First-principles data

Fe3In in Pm-3m was studied in optB86b-vdW, where its atomic volume equals 13.5 Å³/atom.
Within r²SCAN, trigonal BaV2PdO8 in P-3 ((11-20)-plane biaxial strain: +2%) is found to have a static k value of 12.5.
tetragonal LaNiRuSn2 in I-4m2 was studied in PBEsol, where its resistivity ρ at 300 K equals 43.2 uOhm cm.
rhombohedral V3InO6 in R3 was studied in SOGGA, where its magnetic moment equals 0.60 μB/atom.
TiMoPtAl5 in Pmm2 was studied in mBEEF, where its average DOS within approximately ±0.2 eV of the Fermi level equals 0.530 states/eV per atom.
Within r²SCAN, cubic LaIn2 in Fd-3m is found to have an atomic volume of 27.3 Å³/atom.
tetragonal SiS2 in I-42d was studied in HSE12s, where its theoretical lowest direct bandgap equals 4.407 eV.
trigonal PbHg2ZnTe4 in P3m1 was studied in PET-OMat-S+D3(BJ) (machine-learned potential), where its atomic volume equals 35.8 Å³/atom.
Within PET-OMat-S (machine-learned potential), InSbS4 in I-4 (remark: without LO-TO splitting) is found to have a highest-frequency Γ mode without LO–TO splitting of 359 cm⁻¹.
Within PBEsol, tetragonal TaWMoRh in P4mm is found to have a lowest ω_opt(Γ) (< 0 if imaginary) of 106.7 cm⁻¹.
Within PBEsol, rhombohedral Pb3GeSe4 in R-3m is found to have a theoretical density of 7.893 g/cm3, a mean distance to the closest neighbouring atom of 2.961 Å, a lattice constant a of 4.207 Å, a c-axis lattice parameter of 41.60 Å and an average nearest-neighbor distance at the 6-coordinate Ge site of 2.842 Å.
ZrTa2MoSi2 in Cm was studied in r²SCAN+SOC, where its ΔHf equals -0.55 eV atom⁻¹.
Within HSE06, orthorhombic IrAgCu2Al4 in Cmm2 (with the lattice vectors of IrCoCu2Al4) is found to have an average DOS within approximately ±0.2 eV of the Fermi level of 0.225 states/eV per atom.
Within PET-OMAD-S (machine-learned potential), rhombohedral NaBiSe2 in R3m is found to have a ΔHf of -0.70 eV atom⁻¹.
Within PET-OMat-S (machine-learned potential), Ni3InSn2 in P6/mmm is found to have a ΔHf of -0.25 eV atom⁻¹.
Within PBEsol, monoclinic HgZn3S4 in Cm is found to have a lowest ω_opt(Γ) (< 0 if imaginary) of 32.45 cm⁻¹.